Calculations on Ga at a substitutional site next to Al at a substitutional site in elemental silicon (Si) (charge -1, spin 1/2, about C3v symmetry, nucleus: Si with 4 Si at 2.35 to 2.36 Å, 6.09 Å from the atom with the most spin, mean of 3 alike) with PBEsol on HSE06 geometries (remark: the isotropic part lacks core polarization) yield a ²⁹Si Fermi contact term of -12.8 MHz and a ²⁹Si anisotropic hyperfine parameter b (with A∥ = a + 2b) of -3.53 MHz.

Calculations on the sodium–technetium neutral-atom pair in isolation (collision: head-on, energy: CM frame, electronic state: lowest found) with scalar-relativistic r2SCAN (remark: not checked against measurements) yield a r_min(E = 1000 eV) of 0.4907 Å and a r_min(E = 3000 eV) of 0.3219 Å.

Calculations on a (110) superlattice of perovskite SrTiO3 and CaZrO3 (1 and 1 cation planes in turn, stress-free, space group Ccc2, pseudocubic axes a ≤ b) with GGA-PBEsol (remark: not checked against measurements; omits the quantum motion that keeps real SrTiO3 non-polar) yield an avg. Ti polar shift ∥ a of 0.000 Å, a mean Ti polar displacement along the b axis of 0.000 Å and an average Ti polar off-centering along c of 0.236 Å.

Calculations on a (100) superlattice of rutile TiO2 and SnO2 (3 and 1 cation planes in turn, stress-free, space group P2, the ideal rutile cell's axes, single domain at 0 K and fixed strain) with r2SCAN+rVV10 with PBEsol's Born charges and ε∞ (remark: this method missed its lab check; functionals disagree on whether it's polar; the cell is polar, so this may be a frozen ferroelectric's response; undoped rutile TiO2 comes out much too soft) yield a directionally averaged static relative permittivity εr of 228, an out-of-plane static dielectric constant of 40.5, a static κ along the a axis of 40.5, a total (electronic + ionic) dielectric constant along b of 64.1 and a static permittivity εc of 580.

With r2SCAN on PBEsol geometries, we obtain for randomly placed S atoms on Al sites in RuAl in Pm-3m (2.8 per 100 lattice sites, or 6% of the Al sites) a g(EF), electronic density of states per atom at the Fermi level of 0.70 states/(eV atom).

Calculations on an Re atom inserted into amorphous TaN (largest interstitial voids as initial sites, relaxed, arithmetic mean over sites) with r²SCAN (remark: this method missed its lab check; a learned potential made the glass; the glass settled further at some sites; single hops understate the barrier to diffusion) yield a lowest barrier for a single hop of 2.05 eV and a solution energy at the saddle point of the lowest-barrier hop, relative to bulk Re of 3.42 eV.

With ωB97M-V//r2SCAN+rVV10, we obtain for atomic O adsorbed on bare 4H-SiC(11-20) (areal density of adsorbates: 0.93 nm⁻²) (remark: the same calculation in r2SCAN+rVV10 missed its lab check; a bond of the surface opens) an adsorption energy, negative when adsorption is favourable of -5.17 eV and an adsorption energy E_ads, with ½ E(O2) as the adsorbate reference of -2.49 eV.

Calculations on the reaction 1/2 [RuCl2(CO)3]2(g) + HCHO(g) → Ru(s) + 4 CO(g) + 2 HCl(g) with RPBE//rev-vdW-DF2 (remark: this method missed its lab check, putting depositions too far uphill) yield an electronic contribution to the reaction energy of 2.99 eV, a ΔrG at 200 °C, pi = 1 bar for every gas of -0.46 eV, a ΔrG at 300 °C, pi = 1 bar for every gas of -1.10 eV and a ΔrG at 400 °C, pi = 1 bar for every gas of -1.74 eV.

With PBEsol (partly with r2SCAN force constants) + T-matrix and Boltzmann transport, we obtain for a substitutional Zn impurity at the Ga site in gallium monoarsenide (GaAs) (defect charge -1, concentration 1e20 cm⁻³, carrier-phonon scattering not included) (remark: the same calculation in r2SCAN missed its lab check on dopants that give free carriers; the defect's scattering is probably a little low; the change in the bonds probably reaches beyond the atoms calculated) a kL (T = 300 K, boundary scattering length 20 nm) of 5.82 W/m-K, a kL (T = 300 K, boundary scattering length 100 nm) of 12.6 W/m-K and a kL (T = 300 K, boundary scattering length 1000 nm) of 23.7 W/m-K.

Calculations on monoclinic tantalum trisulphide in P21/m, #11 (relaxed using the r2SCAN functional, b the shortest axis and c the longest) with LAK + Boltzmann transport with a constant relaxation time (remark: the same calculation in r2SCAN missed its lab check on Hall coefficients for a constant mean free path; without dispersion, so weakly bound layers or chains may lie too far apart; a component's sign depends on the scattering that is assumed; so anisotropic that a polycrystal's value can lie far from the mean; numerically unsure, as it hardly conducts in one direction) yield a direction-averaged ordinary low-field Hall coefficient RH at 295 K (negative for electrons) of -21.4 ×10⁻¹⁰ m³/C.

Calculations on one Ar atom in borophosphosilicate glass with three B and two P to 14 Si (modelled as Si28B6P4O75) (at one cell's bottleneck, in a ring of 7 Si, 1 B and 8 O atoms, centred 1.64 Å from the nearest atom of the undisturbed glass, closest contact Ar to B 2.52 Å) with rev-vdW-DF2 on r2SCAN+rVV10 geometries (remark: not checked against measurements; the glass is a bond-switching model) yield an energy barrier for permeation from the gas phase to the highest saddle point on the most favourable path through the glass of 1.72 eV and an activation energy for diffusion, from the most stable site to the top of the easiest path through the glass of 1.95 eV.

With rev-vdW-DF2//r2SCAN+rVV10, we obtain for NO on the hydroxylated (0001) face of alpha-phase Al2O3 bearing 15.3 bridging OH nm⁻² (associative (non-dissociative) adsorption at 0.73 nm⁻²) (remark: not checked against measurements) an adsorption energy, negative when adsorption is favourable of -0.29 eV.

With detailed balance with unit sticking on rev-vdW-DF2, we obtain for HCHO on Si-terminated C54-TiSi2(111) (remark: this method missed its lab check on binding energies) a log10 of the desorption rate constant in s⁻¹ at 200 °C of 1.9, a log10 of the desorption rate constant in s⁻¹ at 300 °C of 4.6 and a log10 of the desorption rate constant in s⁻¹ at 400 °C of 6.4.

Calculations on an ordered monolayer of the carboxylic acid C12H24O2 (R-COOH → RCOO* + ½ H2, R = undecyl) on bare Co(0001) (4.76 molecules per nm², 1 per cell) with rev-vdW-DF2 (remark: this kind of calculation missed its lab check) yield a molecular layer thickness, taken as the vertical distance from the uncoated surface's top atom to the layer's top atom, H not counted of 14.8 Å.

Calculations on V_O with added H near the a-Al2O3/a-InGaZn4O7 interface (z = 2.2 Å into amorphous InGaZn4O7, with z = 0 at interface 1) with HSE (remark: one site in one model; the passivant doesn't stay bonded at the defect; not checked against measurements) yield a binding energy of H relative to a free H atom (positive if bound), charge state +1 before and after binding of 3.35 eV and a H binding energy with EF at the conduction band edge of a-InGaZn4O7 (free-atom reference, positive = bound) of 2.51 eV.

With scalar-relativistic CCSD(T), we obtain for the phosphorus–barium neutral-atom pair in isolation (lowest unrestricted SCF solution located) (remark: unlike r2SCAN's) a net number of unpaired electrons at 0.35 Å of 3 and a net number of unpaired electrons at 1 Å of 1.

Calculations on an O atom (bonded to 1 In, 1 Ga and 1 Zn at 1.85 to 2.03 Å) in low-density amorphous InGaZnO4 (5.24 g/cm³) (quenched sample no. 1, free of defects) with LAK on r2SCAN geometries (remark: such values missed their lab check; a learned potential made the glass) yield a ¹⁷O quadrupolar coupling constant C_Q of 5.30 MHz.

With r²SCAN, we obtain for a Ga atom (bonded to 4 O at 1.84 to 1.97 Å) in amorphous GaZnO_x (Ga/Zn = 5/1) (quenched sample no. 2, free of defects) (remark: such values missed their lab check; a learned potential made the glass; the sign means little, as η is near 1) a C_Q(⁷¹Ga) of -20.9 MHz and an asymmetry parameter of the nuclear quadrupole interaction of 0.90.

With r2SCAN-D4//ωB97X-D3(BJ), we obtain for the electron-attachment-induced fragmentation of vapor-phase RuF3 into RuF2⁻ and neutral F (remark: not checked against measurements) a 0 K thermochemical limit for the reaction of 1.61 eV.

With HSE, we obtain for Cr on Ga's site in wurtzite GaN in P63mc (in its lowest form at each charge) (remark: not checked against measurements) a lowest eigenvalue of the elastic dipole tensor in charge state +1, with the Fermi level at the VBM (positive for lattice expansion) of -3.0 eV, an intermediate principal value of the elastic dipole tensor (positive = expansive) for charge state +1, Fermi level at the VBM of 0.2 eV and a highest elastic dipole principal value for the defect with charge +1, Fermi level at the top of the valence band (expansion positive) of 0.2 eV.

With r2SCAN-D4//ωB97X-D3(BJ), we obtain for the gas-phase dissociative electron attachment e⁻ + Hdmamp → CH2NMe2 + (CH3)2COH⁻ (parent molecule: 1-dimethylamino-2-methyl-2-propanol) (remark: not checked against measurements) a 0 K thermochemical limit for the reaction of 3.01 eV.

Calculations on NO* on the Mo/N-terminated β-Mo2N(001) surface with RPBE//rev-vdW-DF2 (remark: the same calculation in rev-vdW-DF2 missed its lab check) yield a surface binding energy of the adsorbate, Eb (negative if bound) of -2.82 eV and a formation energy E_f with respect to gaseous NH3, H2O and H2 of 1.27 eV.

With HSE06 on r2SCAN geometries, we obtain for an O atom (neighbours Ga at 1.83 Å (which has 4 O), Ga at 1.91 Å (3 O), Ga at 1.92 Å (4 O); 2.87 Å from the defect) at an O vacancy (charge +1; the missing O was bonded to 2 Ga and 1 Zn; nearest metals Ga at 1.6 Å, Zn at 2.6 Å, Ga at 2.7 Å, Ga at 2.9 Å and Ga at 3.1 Å) in amorphous In-Ga-Zn oxide (In:Ga:Zn = 1:2:1) (remark: not checked against measurements; a learned potential made the glass; this form is never the stable one in HSE06) an isotropic hyperfine interaction constant of the ¹⁷O nucleus of -84.0 MHz, a ¹⁷O hyperfine tensor eigenvalue closest to zero of -74.0 MHz, a ¹⁷O HFC tensor principal value of intermediate magnitude of -75.0 MHz and a ¹⁷O hyperfine tensor eigenvalue of greatest magnitude of -104 MHz.

With detailed balance with unit sticking on r2SCAN+rVV10//rev-vdW-DF2, we obtain for SiHI3 on Si-terminated RhSi(011) (MnP prototype, axes b < a < c) (remark: the same calculation in rev-vdW-DF2 missed its lab check on binding energies; some starts fell apart, so it may be short-lived) a log10 of the desorption rate constant in s⁻¹ at 200 °C of 7.9, a log10 of the desorption rate constant in s⁻¹ at 300 °C of 9.4 and a log10 of the desorption rate constant in s⁻¹ at 400 °C of 10.5.

With ωB97X-D3(BJ), we obtain for gaseous Mo(CO)6 (name: hexacarbonylmolybdenum) an E_ZPE of 1.360 eV.

Calculations on an O atom (bonded to 3 In and 1 Ga; to 2 In and 2 Ga without the defect; 2.51 Å from the defect) at interstitial H (charge -1; as H on metal; nearest metals Ga at 1.7 Å, Ga at 2.2 Å, In at 2.3 Å, In at 2.9 Å and Ga at 3.1 Å) in amorphous InGaO_x (In/Ga = 1/1) with r²SCAN (remark: such values missed their lab check; a learned potential made the glass; usually not the lowest form at this charge; includes a lasting rearrangement of the glass) yield a ¹⁷O quadrupolar coupling constant C_Q of 2.48 MHz and an asymmetry parameter of the nuclear quadrupole interaction of 0.34.

With transition-state theory with Eckart tunneling on PW6B95-D3(BJ)//ωB97X-D3(BJ), we obtain for the gas-phase oxidative addition Ir(acac)(cod) + HI → IrH(acac)(cod)I (acac: acetylacetonate, cod: 1,5-cyclooctadiene) (remark: the same calculation in ωB97M-V missed its lab check on rates; overstated, as the saddle lies below the reactants; may be far slower at low pressure) a log10 of the high-pressure-limit rate constant (cm³ molecule⁻¹ s⁻¹) at 100 °C of -12.3, a log10 of the high-pressure-limit rate constant (cm³ molecule⁻¹ s⁻¹) at 200 °C of -12.7, a log10 of the high-pressure-limit rate constant (cm³ molecule⁻¹ s⁻¹) at 300 °C of -13.0 and a log10 of the high-pressure-limit rate constant (cm³ molecule⁻¹ s⁻¹) at 400 °C of -13.2.

With rev-vdW-DF2//r2SCAN+rVV10, we obtain for RuO4 adsorbed on a full inhibitor layer of 1,2,4-triazole (bound by triazole → C2H2N3* + ½ H2; 5.4 per nm²) on clean (111) facet of Cu (lateral cell area: 1.48 nm²) (remark: not checked against measurements; it binds more strongly between the inhibitors) a ΔE_ads for the molecularly adsorbed state (negative = stable) of -0.41 eV.

With rev-vdW-DF2//r2SCAN+rVV10, we obtain for the reaction O(surface) + Br2(g) → 2 Br(surface) + 1/2 O2(g) on originally bare rutile-type TiO2(110) slab with 2.6 O nm⁻² removed and 2 Br added in place of each (lateral cell area of 1.15 nm²) (remark: not checked against measurements; a rebuilt layer, which a real surface needn't reach; sensitive to the slab's thickness) an integral reaction energy at this coverage, averaged from zero coverage of 0.64 eV.

Calculations on one impact of a neutral 6.8 eV Xe atom on bare Pt(111) (incident at 45° from the normal, on a line that passes 0.88 Å from Pt at the top and 1.29 Å from Pt at the top, slab at 0 K, depths below the host's highest atom, negative above it) with r2SCAN molecular dynamics (remark: one trajectory, not a mean) yield a depth of the projectile at t = 1.3 fs of -4.24 Å, a depth of the projectile at t = 24 fs of -3.72 Å, a depth of the projectile at t = 44.4 fs of -3.26 Å, a depth of the projectile at t = 64.8 fs of -2.80 Å, a depth of the projectile at t = 85.8 fs of -2.35 Å and a depth of the projectile at t = 108.5 fs of -1.96 Å.

With r²SCAN, we obtain for substitutional Zn solute on the Cd site at a coherent (111) twin boundary in cubic cadmium(II) telluride (CdTe) in F-43m, #216 (rotation-type twin, total supercell charge 0) a Bader charge on Zn at the site closest to the fault plane of 0.63 e, a d_min(Zn–X) at the site nearest the fault plane, X = any neighboring atom of 2.684 Å, a QTAIM charge of Zn at a site remote from the fault of 0.63 e, a shortest bond length of Zn in the bulk-like region away from the fault of 2.681 Å and a ΔV_rel at a site remote from the fault plane of -14.7 Å3.

With r²SCAN, we obtain for O interstitial in amorphous In-Ga-O (In:Ga = 2:1) (charge -2, as an oxide ion, with O bonded to Ga at 1.83 Å, In at 2.08 Å, In at 2.13 Å) (remark: a learned potential made the glass) a highest harmonic wavenumber of the defect with the host atoms frozen of 714 cm-1 and a Bader charge q_Bader of that O of -1.31 e.